Computed values

When a neutral Sb atom on N's site in clean GaN(0001)-(2×2) with Ga adatoms (slab model with a 1.05 nm² lateral cell) is calculated with rev-vdW-DF2//r²SCAN+rVV10 (remark: r2SCAN+rVV10 missed its lab check; includes a rearrangement of the surface), the energy of the atom in the fourth layer relative to the sixth layer is -0.78 eV.